DFT results

Crystal; System; Functional; Remark; Result
β-Si3N4(0001) with 6.0 NH2 and 6.0 NH per nm² and a NH2-for-F exchange density of 4.0 nm⁻²; one impact of a neutral 25 eV Ar atom, incident along the normal, aimed at a point 0.1 Å from the highest Si atom, on a line that passes 0.54 Å from H 0.8 Å above the top and 0.95 Å from N at the top, slab at 0 K, depths below the host's highest atom, negative above it; r2SCAN molecular dynamics; "the total energy wasn't well conserved; one trajectory, not a mean"; "potential energy change at 45.4 fs 14.33 eV; potential energy change at 46.9 fs 14.93 eV; potential energy change at 86.9 fs 11.94 eV; potential energy change at 102.6 fs 11.84 eV; potential energy change at 117 fs 9.41 eV; potential energy change at 144 fs 9.08 eV"
Si(111):H (1 H per top Si) after H → I exchange at 0.9 sites/nm²; recoil ejection of SiI from the surface, kick along the outward normal to the group SiI as a whole, which has 3 Si-Si bonds to the surface and whose Si lies 2.49 Å below the highest atom, 1.15 nm² cell at 0 K, one trajectory after a recoil of 30.81 eV; r2SCAN molecular dynamics; -; "potential energy change at 8.57 fs 0.87 eV; potential energy change at 17.36 fs 2.73 eV; potential energy change at 26.26 fs 4.41 eV; potential energy change at 35.29 fs 5.54 eV; potential energy change at 44.46 fs 6.44 eV; potential energy change at 53.79 fs 7.36 eV"
fluorine-modified reconstructed m-HfO2(001), with O replaced by 2 F (11.4 per 100 Å²); recoil ejection of HfF from the surface, kick along the outward normal to the group HfF as a whole with ligands that it shared with its neighbours, which has 3 Hf-O, 3 Hf-F and 1 F-Hf bonds to the surface and whose Hf lies 1.41 Å below the highest atom, 1.06 nm² cell at 0 K, one trajectory after a recoil of 22.13 eV; r2SCAN molecular dynamics; may be off, as the trajectory didn't conserve energy well; "potential energy change at 117.57 fs 11.29 eV; potential energy change at 142.71 fs 11.67 eV; potential energy change at 169.12 fs 12.89 eV; potential energy change at 202.34 fs 12.47 eV; potential energy change at 242 fs 15.02 eV; potential energy change at 278.97 fs 14.19 eV"